According to r2SCAN meta-GGA, a neutral Mo-on-Pt antisite (site 3 of 5) in MoFePt14 (P4/mmm) (32-atom cell) has an average nearest-neighbor outward relaxation at the defect site of -0.037 Å and a max. displacement of host atoms of 0.080 Å. At the r2SCAN meta-GGA level, neutral V_Ti in Mo2 Ta1 Ti2 (#166) (35-atom supercell) shows an average nearest-neighbor outward relaxation at the defect site of -0.020 Å and a max. displacement of host atoms of 0.131 Å. At the HSE06 hybrid DFT level, neutral Br_Cl in Br2 Cl4 Cs2 Te1 (#139) (36-atom supercell) shows an average nearest-neighbor outward relaxation at the defect site of 0.023 Å and a max. displacement of host atoms of 0.039 Å. According to r2SCAN meta-GGA, a neutral Fe-on-Ti antisite (site 1 of 2) in Ti2Fe2Rh2GaAl (P-4m2) (32-atom cell) (remark: doubtful) has an average nearest-neighbor outward relaxation at the defect site of -0.018 Å and a max. displacement of host atoms of 0.029 Å. At the r2SCAN meta-GGA level, neutral V_Te in Cd7 Se5 Te2 (#119) (28-atom supercell) shows an average nearest-neighbor outward relaxation at the defect site of -0.372 Å and a max. displacement of host atoms of 1.115 Å. According to r2SCAN+D3(BJ), a neutral Ta-on-Hf antisite in HfTaSe4 (P-3m1) (36-atom cell) has an average nearest-neighbor outward relaxation at the defect site of -0.035 Å and a max. displacement of host atoms of 0.040 Å. At the r2SCAN meta-GGA level, neutral V_Pt (site 1 of 4) in Ga2 Pt9 Y1 (#123) (24-atom supercell) shows an average nearest-neighbor outward relaxation at the defect site of -0.001 Å and a max. displacement of host atoms of 0.014 Å. According to DFT (PBEsol), neutral Al_Ge in Al3 Ca1 Ge1 (#1) (25-atom supercell) has an average nearest-neighbor outward relaxation at the defect site of 0.007 Å and a max. displacement of host atoms of 0.032 Å. According to r2SCAN meta-GGA, neutral V_S (next to 3 Mg and 1 Zn) in Cd1 Mg2 S6 Zn3 (#8) (48-atom supercell) has an average nearest-neighbor outward relaxation at the defect site of -0.267 Å and a max. displacement of host atoms of 0.522 Å. At the r2SCAN meta-GGA level, neutral Zn_Ga (site 2 of 2) in Ga4 Mg5 Zn1 (#123) (40-atom supercell) shows an average nearest-neighbor outward relaxation at the defect site of -0.018 Å and a max. displacement of host atoms of 0.032 Å. According to r2SCAN+rVV10, neutral V_S (next to 1 Mo and 2 W) in Mo3 S2 Se6 W1 (#6) (24-atom supercell) has an average nearest-neighbor outward relaxation at the defect site of -0.031 Å and a max. displacement of host atoms of 0.050 Å. According to r2SCAN meta-GGA, a neutral Pd-on-As antisite in Pd2CuAs (Fm-3m) (32-atom cell) has an average nearest-neighbor outward relaxation at the defect site of 0.118 Å and a max. displacement of host atoms of 0.147 Å. According to HSE06 hybrid DFT, neutral V_O in C2 Cd1 Co1 O6 (#148) (40-atom supercell) has an average nearest-neighbor outward relaxation at the defect site of -0.108 Å and a max. displacement of host atoms of 0.532 Å. At the r2SCAN meta-GGA level, neutral V_Au (site 5 of 7) in Au13 Cu3 (#38) (32-atom supercell) shows an average nearest-neighbor outward relaxation at the defect site of -0.065 Å and a max. displacement of host atoms of 0.254 Å. According to r2SCAN meta-GGA, neutral Mg_In (8-fold site) in In3 Mg2 Rh1 (#51) (24-atom supercell) has an average nearest-neighbor outward relaxation at the defect site of 0.036 Å and a max. displacement of host atoms of 0.153 Å. At the r2SCAN meta-GGA level, a neutral Zn-on-S antisite in Zn4SSe3 (P3m1) (32-atom cell) shows an average nearest-neighbor outward relaxation at the defect site of 0.103 Å and a max. displacement of host atoms of 0.187 Å. According to r2SCAN meta-GGA, neutral V_Ba in Ba1 Ni3 Zn2 (#191) (36-atom supercell) has an average nearest-neighbor outward relaxation at the defect site of 0.039 Å and a max. displacement of host atoms of 1.277 Å. At the r2SCAN meta-GGA level, a neutral Sb-on-Sc antisite in Sc2CrSbO8 (Cmmm) (24-atom cell) shows an average nearest-neighbor outward relaxation at the defect site of -0.098 Å and a max. displacement of host atoms of 0.160 Å. According to DFT (PBEsol), a neutral La vacancy (site 2 of 3) in La4Sb3O4 (C2) (33-atom cell) has an average nearest-neighbor outward relaxation at the defect site of 0.321 Å and a max. displacement of host atoms of 0.754 Å. According to DFT (PBEsol), neutral V_Ni (site 4 of 4) in Fe2 Ni9 Zn1 (#123) (48-atom supercell) has an average nearest-neighbor outward relaxation at the defect site of -0.028 Å and a max. displacement of host atoms of 0.077 Å. According to HSE06 hybrid DFT, neutral V_Te (site 4 of 5) in Cd2 Te5 Zn3 (#8) (30-atom supercell) has an average nearest-neighbor outward relaxation at the defect site of -0.073 Å and a max. displacement of host atoms of 1.140 Å. At the r2SCAN meta-GGA level, a neutral In vacancy (site 1 of 2) in In2Ga2Al3P7 (R3m) (42-atom cell) shows an average nearest-neighbor outward relaxation at the defect site of -0.269 Å and a max. displacement of host atoms of 0.395 Å. At the r2SCAN meta-GGA level, neutral V_P (site 5 of 6) in Al7 As1 P6 (#160) (56-atom supercell) shows an average nearest-neighbor outward relaxation at the defect site of -0.153 Å and a max. displacement of host atoms of 0.398 Å. At the r2SCAN meta-GGA level, neutral V_Pd in Cu1 Pd1 Sn4 (#69) (24-atom supercell) shows an average nearest-neighbor outward relaxation at the defect site of -0.078 Å and a max. displacement of host atoms of 0.160 Å. At the HSE06 hybrid DFT level, neutral Al_Fe in Al1 F6 Fe1 (#163) (48-atom supercell) shows an average nearest-neighbor outward relaxation at the defect site of -0.102 Å and a max. displacement of host atoms of 0.103 Å. According to r2SCAN meta-GGA, a neutral Hg-on-Te antisite (next to 3 Cd and 1 Hg) in CdHg2ZnTe4 (R3m) (32-atom cell) has an average nearest-neighbor outward relaxation at the defect site of -0.035 Å and a max. displacement of host atoms of 1.851 Å. At the r2SCAN meta-GGA level, neutral V_Rh in Ag7 Rh1 (#225) (32-atom supercell) shows an average nearest-neighbor outward relaxation at the defect site of -0.002 Å and a max. displacement of host atoms of 0.003 Å. At the r2SCAN meta-GGA level, neutral Ni_Ge (9-fold site) in Ge4 Ni4 Sc3 (#71) (33-atom supercell) shows an average nearest-neighbor outward relaxation at the defect site of -0.060 Å and a max. displacement of host atoms of 0.188 Å. According to r2SCAN meta-GGA, neutral V_Ge (site 13 of 13) in C2 Ge13 Sn1 (#8) (48-atom supercell) (remark: doubtful: a label or description may not fit the structure that was computed) has an average nearest-neighbor outward relaxation at the defect site of -0.593 Å. At the r2SCAN meta-GGA level, a neutral Nb vacancy (site 3 of 3) in Nb3V2CN4 (P3m1) (40-atom cell) shows an average nearest-neighbor outward relaxation at the defect site of 0.085 Å and a max. displacement of host atoms of 0.137 Å. According to r2SCAN+rVV10, neutral V_Mo (site 1 of 2) in Mo2 Re1 Se8 Ta1 (#25) (24-atom supercell) has an average nearest-neighbor outward relaxation at the defect site of 0.029 Å and a max. displacement of host atoms of 0.142 Å. At the r2SCAN meta-GGA level, neutral V_Cu (next to 8 Cu, 2 Pd and 2 Pt) in Cu6 Pd1 Pt1 (#123) (32-atom supercell) shows an average nearest-neighbor outward relaxation at the defect site of -0.020 Å and a max. displacement of host atoms of 0.065 Å.